rock-salt PaN: calculated and measured properties

Lattice constant a: measured: 5.047 Å (NaCl type) | calculated: r²SCAN 4.946 Å